compound  system  functional  remark  result
amorphous In-Ga-Zn oxide (In:Ga:Zn = 3:2:1)  O atom (bonded to 1 Ga and 3 Zn; 2.98 Å from the defect) at interstitial H (charge +1; as a hydroxyl; nearest metals Ga at 2.4 Å, Zn at 2.5 Å, Ga at 2.8 Å, Zn at 2.9 Å and Ga at 3.1 Å)  r2SCAN  such values missed their lab check; a learned potential made the glass  ¹⁷O quadrupolar coupling constant C_Q -2.08 MHz; EFG tensor asymmetry 0.47
a-Ga-Zn-O (cation ratio Ga:Zn = 2:1)  O atom (bonded to 2 Ga and 1 Zn; 1.65 Å from the defect) at interstitial H (charge -1; as a hydroxyl; nearest metals Ga at 2.5 Å, Zn at 2.5 Å, Ga at 2.5 Å, Ga at 2.7 Å and Ga at 2.8 Å)  LAK on r2SCAN geometries  such values missed their lab check; a learned potential made the glass; metals trap two of the electrons  ¹⁷O quadrupolar coupling constant C_Q -3.95 MHz
amorphous In-Ga-Zn oxide (In:Ga:Zn = 2:3:1)  O atom (bonded to 2 Ga and 1 Zn at 1.84 to 2.14 Å), defect-free, quenched sample 4  r2SCAN with semicore states  such values missed their lab check; a learned potential made the glass  ¹⁷O quadrupolar coupling constant C_Q 3.78 MHz
amorphous In-Ga-Zn oxide (In:Ga:Zn = 2:1:3)  O atom (bonded to 3 In and 1 Zn; to 3 In without the defect; 2.98 Å from the defect) at an O vacancy (charge +2; the missing O was bonded to 3 In and 1 Zn; nearest metals Zn at 2.1 Å, In at 2.2 Å, In at 2.4 Å, In at 2.6 Å and In at 3.5 Å)  HSE06 on r2SCAN geometries  such values missed their lab check; a learned potential made the glass; includes a lasting rearrangement of the glass  ¹⁷O quadrupolar coupling constant C_Q 6.71 MHz
amorphous Ga-Zn oxide (Ga:Zn = 5:1)  O atom (bonded to 4 Ga; to 3 Ga without the defect; 3.95 Å from the defect) at an O vacancy holding one H (charge -1; as H on metal; the missing O was bonded to 3 Ga; nearest metals Ga at 1.9 Å, Ga at 2.0 Å, Ga at 2.5 Å, Ga at 2.9 Å and Zn at 3.0 Å)  HSE06 on r2SCAN geometries  such values missed their lab check; a learned potential made the glass; metals trap two of the electrons; includes a lasting rearrangement of the glass; the sign means little, as η is near 1  ¹⁷O quadrupolar coupling constant C_Q 2.72 MHz
a-In-Ga-O (cation ratio In:Ga = 3:1)  O atom (bonded to 3 In and 1 Ga; 2.91 Å from the defect) at an O vacancy holding two H (charge 0; as two H on metals; the missing O was bonded to 3 In and 1 Ga; nearest metals Ga at 2.1 Å, In at 2.2 Å, In at 2.2 Å, In at 2.3 Å and In at 3.6 Å)  r2SCAN  such values missed their lab check; a learned potential made the glass  ¹⁷O quadrupolar coupling constant C_Q 1.44 MHz; EFG tensor asymmetry 0.33
amorphous In-Ga-Zn oxide (In:Ga:Zn = 3:1:2)  O atom (bonded to 3 In and 1 Ga; to 2 In and 1 Ga without the defect; 2.97 Å from the defect) at an O vacancy with one H 2.3 Å away (charge -1; as H on metal; the missing O was bonded to 3 In and 1 Ga; the metals nearest to the vacant site are Ga at 1.8 Å, In at 2.1 Å, In at 2.3 Å, In at 2.7 Å and Zn at 3.0 Å)  r2SCAN  such values missed their lab check; a learned potential made the glass; the structure isn't a minimum in HSE06; it may ionize in a larger cell; metals trap two of the electrons, and in HSE06 such forms are almost never as stable as charge +1  ¹⁷O quadrupolar coupling constant C_Q 2.69 MHz; EFG tensor asymmetry 0.59
a-In-Ga-O (cation ratio In:Ga = 1:2)  O atom (bonded to 1 In and 2 Ga; 3.33 Å from the defect) at interstitial H (charge +1; as a hydroxyl; nearest metals Ga at 2.4 Å, Ga at 2.5 Å, In at 2.6 Å, Ga at 2.9 Å and In at 3.3 Å)  r2SCAN  such values missed their lab check; a learned potential made the glass; includes a lasting rearrangement of the glass  ¹⁷O quadrupolar coupling constant C_Q 5.57 MHz; EFG tensor asymmetry 0.64
a-In-Ga-O (cation ratio In:Ga = 1:1)  O atom (bonded to 1 In and 2 Ga; 3.35 Å from the defect) at an O vacancy (charge +2; the missing O was bonded to 1 In and 2 Ga; nearest metals Ga at 1.7 Å, Ga at 1.8 Å, In at 2.1 Å, Ga at 2.9 Å and Ga at 3.2 Å)  r2SCAN  such values missed their lab check; a learned potential made the glass; includes a lasting rearrangement of the glass  ¹⁷O quadrupolar coupling constant C_Q 5.71 MHz; EFG tensor asymmetry 0.37
amorphous 3:1:1 indium-gallium-zinc oxide  O atom (bonded to 2 In and 2 Zn; 2.49 Å from the defect) at interstitial H (charge +1; as a hydroxyl; nearest metals Zn at 2.3 Å, Zn at 2.5 Å, In at 2.6 Å, In at 2.8 Å and In at 2.8 Å)  LAK on r2SCAN geometries  such values missed their lab check; a learned potential made the glass; includes a lasting rearrangement of the glass  ¹⁷O quadrupolar coupling constant C_Q 3.18 MHz
amorphous In-Ga-Zn oxide (In:Ga:Zn = 1:2:1)  O atom (bonded to 1 In, 2 Ga and 1 Zn at 1.88 to 2.30 Å), defect-free, quenched sample 6  LAK on r2SCAN geometries  such values missed their lab check; a learned potential made the glass  ¹⁷O quadrupolar coupling constant C_Q -3.12 MHz
amorphous 4:1:1 indium-gallium-zinc oxide  O atom (bonded to 2 In and 1 Ga; 3.20 Å from the defect) at an O vacancy (charge 0; the missing O was bonded to 3 In; nearest metals In at 1.7 Å, In at 2.1 Å, In at 2.5 Å, In at 3.1 Å and In at 3.1 Å)  HSE06 on r2SCAN geometries  such values missed their lab check; a learned potential made the glass; it may ionize in a larger cell  ¹⁷O quadrupolar coupling constant C_Q 4.89 MHz